Calculated properties

Hf2ZrVMn2Si4 (Cm) (+0.8% uniaxial strain along [010]) was studied in HSE06, where its theoretical bandgap energy equals 0.00 eV.